Simulation summary

We ran rev-vdW-DF2 on H2 on NH-precovered Rh(111) (7.9 NH/nm²) (1.01 nm² cell) and found that its q_ads (Bader) is -0.02 e, its adsorbate-induced work function change is 0.04 eV and its highest unscaled harmonic adsorbate frequency ω_max is 4190 cm⁻¹.
When (CH3)3CNH2 adsorbed on Ru(0001) precovered with 1.3 PhEt per nm² (1.59 nm² cell, PhEt: ethylbenzene) is calculated with rev-vdW-DF2, the q_ads (Bader) is 0.06 e, the adsorbate-induced work function change is -0.45 eV and the highest unscaled harmonic adsorbate frequency ω_max is 3322 cm⁻¹.
When SiHCl3 adsorbed on Si-terminated tetragonal MoSi2(112) precovered with 6.5 Br per nm² (1.24 nm² cell) is calculated with rev-vdW-DF2 (remark: the surface itself rearranges; the layer rearranges into a lower form than its reference), the q_ads (Bader) is -0.01 e, the adsorbate-induced work function change is 0.18 eV and the highest unscaled harmonic adsorbate frequency ω_max is 2233 cm⁻¹.
When Al(CH3CH(CH2)CH3)3 adsorbed on Al/Ni-terminated NiAl(110) precovered with 1.2 acac per nm² (1.64 nm² cell, acac: acetylacetonate) is calculated with rev-vdW-DF2, the q_ads (Bader) is -0.22 e, the adsorbate-induced work function change is 0.26 eV and the highest unscaled harmonic adsorbate frequency ω_max is 3006 cm⁻¹.
When adsorbed CH3CH2OH on Ir(111) bearing 1.9 preadsorbed 1,1,1,5,5,5-hexafluoroacetylacetonate (hfac) groups per nm² (1.61 nm² cell, hfac: hexafluoroacetylacetonate) is calculated with rev-vdW-DF2, the q_ads (Bader) is 0.19 e, the adsorbate-induced work function change is -0.40 eV and the highest unscaled harmonic adsorbate frequency ω_max is 3219 cm⁻¹.